- alpha-quartz silicon(IV) oxide, Cu_i–Zr_Si center, charge 0, spin 1/2, about C1 symmetry, nucleus: O with 2 Si at 1.63 to 1.64 Å and 1 Cu at 2.13 Å, 2.13 Å from the atom with the most spin: DFT-HSE06 (remark: this charge is never the stable one) p contribution to the site's PAW-sphere spin magnetisation 0.009 electrons